rev-vdW-DF2//r²SCAN+rVV10 predicts that the reaction Hf(NMe2)4 → C8H23HfN4* + H* (by C-H scission; Hf(NMe2)4 = tetrakis(dimethylamido)hafnium) at a full inhibitor layer of octylphosphonic acid (bound by OctPO3H2 → PC8H18O3* + ½ H2; 5.7 per nm²), less one molecule per cell, on bare Ru(0001) (1.57 nm² cell) (remark: not checked against measurements; from a constrained structure, not a true saddle; the reference layer relaxed to a lower form) has a transition-state energy (relative to the separated reactants) of 6.20 eV, an activation barrier (from the adsorbed state) of 6.83 eV and a shift of the transition-state energy by the inhibitor (inhibited less uninhibited surface, each at its best site) of 9.04 eV.
transition-state theory on rev-vdW-DF2//r²SCAN+rVV10 gives the reaction Si-H* + MoO2Cl2 → Si-(MoO2Cl2·H)* on dimerized Si(100)-(2×1) slab bearing one NH2 per dimer along one side of the row and one H per dimer along the other (1.18 nm² supercell, gas pressure 10 Pa) (remark: this method missed its lab check on sticking probabilities; an approximate top, which may be no true saddle; the product can fall back, so it assumes a further step that takes 1 s) a log10 of the net rate per site in s⁻¹, ignoring competing reactions (150 °C) of -1.8, a log10 of the net rate per site in s⁻¹, ignoring competing reactions (250 °C) of -4.3, a log10 of the net rate per site in s⁻¹, ignoring competing reactions (350 °C) of -6.0 and a log10 of the net rate per site in s⁻¹, ignoring competing reactions (450 °C) of -7.2.
transition-state theory on r²SCAN+rVV10 gives bis(ethylcyclopentadienyl)ruthenium adsorbed on a full inhibitor layer of aniline (bound by aniline → aniline*; 3.3 per nm²) on a-HfO2 surface covered with fluorine at 6.7 atoms/nm² (1.19 nm² supercell, gas pressure 10 Pa) (remark: not checked against measurements; one patch of a glass that a learned potential made; the slab has a lower form; with estimated vibrations) a log10 of the equilibrium fractional coverage by the intact molecule, ignoring reactions (250 °C) of -7.0.
rev-vdW-DF2//r²SCAN+rVV10 predicts that the reaction [C3H7O]* + MoO2Cl2 → Cl* + [C3H7O]MoO2Cl at a full inhibitor layer of isopropanol (bound by iPrOH → C3H7O* + ½ H2; 5.0 per nm²), less one molecule per cell, on bare TiN(100) slab (A = 1.78 nm² per cell) (remark: not checked against measurements) has a transition-state energy (relative to the separated reactants) of -0.75 eV, an activation barrier (from the adsorbed state) of 0.47 eV and a reaction energy (from the separated reactants to the separated products) of -0.18 eV.
r²SCAN+rVV10 predicts that the reaction C2H3O2* + HCl → AcOH + Cl* at a full inhibitor layer of acetic acid (bound by AcOH + OH* → C2H3O2* + H2O; 0.7 per nm²) on methylated amorphous SiO2 (a model of SiOCH), with 2.8 Si-CH3 and 1.4 OH per nm² (1.45 nm² cell) (remark: one patch of a glass that a learned potential made; the saddle covers only part of the step; the slab may have a lower form) has a Bader charge of the reacting Si atom at the transition state of 3.29 e, a Bader charge of the reacting Cl atom at the transition state of -0.76 e and a Bader charge of the reacting H atom at the transition state of 0.62 e.
rev-vdW-DF2//r²SCAN+rVV10 predicts that the reaction MoCl5 → MoCl4* + Cl* at a full inhibitor layer of phenylphosphonic acid (bound by PhPO3H2 + OH* → PC6H6O3* + H2O; 3.6 per nm²), less one molecule per cell, on amorphous Al2O3 with 7.2 OH per nm² (1.11 nm² cell) (remark: not checked against measurements; an unconfirmed saddle; one patch of a glass that a learned potential made; the reference layer relaxed to a lower form; the slab has a lower form) has a transition-state energy (relative to the separated reactants) of 1.10 eV, an activation barrier (from the adsorbed state) of 1.95 eV and a shift of the transition-state energy by the inhibitor (inhibited less uninhibited surface, each at its best site) of 2.51 eV.
r²SCAN+rVV10 predicts that tricarbonyl(trimethylenemethane)ruthenium adsorbed on a full inhibitor layer of butanoic acid (bound by nPrCOOH → C4H7O2* + ½ H2; 6.1 per nm²), less one molecule per cell, on bare Cu(111) surface (A = 1.48 nm² per cell) has a shortest distance from the molecule's H to an inhibitor's H of 2.22 Å, a height of the precursor's Ru above the undisturbed layer's top heavy atom of 2.3 Å and a net Bader charge of the adsorbed molecule of -0.01 e.
rev-vdW-DF2//r²SCAN+rVV10 predicts that the reaction Ru(dmbd)(CO)2* + H2 → RuH(CO)2(dmbd·H)* on wurtzite CoO(0001) with 5.7 bridging OH per nm² (a model of cobalt's native oxide), carrying the product of Ru(dmbd)(CO)3 → Ru(dmbd)(CO)2* + CO (A = 1.40 nm² per cell) (remark: not checked against measurements; this method nearly closes the oxide's gap) has an activation barrier (from the adsorbed state) of 1.45 eV, a transition-state energy (relative to the separated reactants) of 1.38 eV and a reaction energy (from the separated reactants to the adsorbed products, with the surface annealed) of -0.30 eV.
RPBE//r²SCAN+rVV10 predicts that the reaction RuCp2 → C10H9Ru* + H* (by C-H scission, on the surface's metal atoms; RuCp2 = bis(cyclopentadienyl)ruthenium) on (2×1)-O/W(110) with 1/2 ML of O at 3-fold sites (A = 1.13 nm² per cell) (remark: not checked against measurements) has a reaction energy (from the separated reactants to the adsorbed products) of 0.84 eV.
r²SCAN+rVV10 gives the reaction MoCl5 → MoCl4* + Cl* at a full inhibitor layer of FC6H4NH2 (bound by FC6H4NH2 → C6H5NF* + ½ H2; 2.6 per nm²) on bare Mo(110) surface (A = 1.54 nm² per cell) (remark: not checked against measurements; from a constrained structure, not a true saddle; the inhibitors move aside, over an unknown barrier) a transition-state energy (relative to the separated reactants) of -2.69 eV.
transition-state theory on rev-vdW-DF2//r²SCAN+rVV10 gives H2O adsorbed on a full inhibitor layer of butylphosphonic acid (bound by BuPO3H2 → PC4H10O3* + ½ H2; 5.2 per nm²) on bare cubic TaN(100), distorted (1.54 nm² cell, gas at 10 Pa) (remark: r2SCAN+rVV10 missed its lab check on layers' densities and losses; the ideal slab's distortion is peculiar to this cell; the reference surface relaxed to a lower form) a log10 of the equilibrium fractional coverage by the intact molecule, ignoring reactions (250 °C) of -8.3.
transition-state theory on r²SCAN+rVV10 gives the reaction MoCl5 → MoCl4* + Cl* at a full inhibitor layer of acetic acid (bound by AcOH + OH* → C2H3O2* + H2O; 4.1 per nm²), less one molecule per cell, on amorphous MoO3 slab with a surface OH density of 4.1 per nm², modeling the native oxide on molybdenum (1.46 nm² supercell, gas pressure 10 Pa) (remark: not checked against measurements; a product has no bond to the surface, and might desorb; a structure isn't fully relaxed; from a constrained structure, not a true saddle; may be too low, as electrons probably enter the slab's coarsely sampled conduction band; one patch of a glass that a learned potential made; the product can fall back, so it assumes a further step that takes 1 s; the reference layer relaxed to a lower form; with estimated vibrations) a log10 of the net rate per site in s⁻¹, ignoring competing reactions (250 °C) of -3.5, a log10 of the net rate per site in s⁻¹, ignoring competing reactions (400 °C) of -5.8 and a log10 of the net rate per site in s⁻¹, ignoring competing reactions (550 °C) of -7.2.
rev-vdW-DF2//r²SCAN+rVV10 gives the reaction Ru(C5H5)(CO)2* + H2 → RuH(C5H5)(CO)2* + H* (with that H on an atom that held the fragment) on β-Si3N4(0001) with 6.0 OH and 6.0 NH per nm², carrying the product of O-H* + RuCpEt(CO)2 → O-Ru(C5H5)(CO)2* + C2H6 (A = 1.50 nm² per cell) (remark: not checked against measurements; a product has no bond to the surface, and might desorb; other bonds change too; the slab has a lower form) a reaction energy (from the separated reactants to the adsorbed products, with the surface annealed) of -0.59 eV.
transition-state theory on r²SCAN+rVV10 gives the reaction MoO2Cl2 → MoO2Cl* + Cl* at a full inhibitor layer of (dimethylamino)trimethylsilane (bound by SiMe3(NMe2) → SiC5H14N* + ½ H2; 2.0 per nm²) on bare Rh(111) surface (0.99 nm² supercell, gas pressure 10 Pa) (remark: not checked against measurements; r2SCAN+rVV10's magnetism here may be an artefact; with estimated vibrations) a Arrhenius activation energy of the reaction from the adsorbed state (400 °C) of 1.09 eV, a log10 of the prefactor of the reaction from the adsorbed state in s⁻¹ (400 °C) of 13.2, a log10 of the rate constant of the reaction from the adsorbed state in s⁻¹ (400 °C) of 5.0, a log10 of the reverse rate constant in s⁻¹ (400 °C) of 0.2 and a log10 of the forward rate per site in s⁻¹, ignoring the reverse reaction (400 °C) of 4.1.
r²SCAN+rVV10 predicts that RuO4 adsorbed on hydroxylated rutile SnO2(110), with 4.7 terminal OH and 4.7 bridging OH per nm² (1.29 nm² cell) (remark: sensitive to the slab's thickness) has a shortest distance from the molecule's O to the surface's H of 2.25 Å and a net Bader charge of the adsorbed molecule of -0.04 e.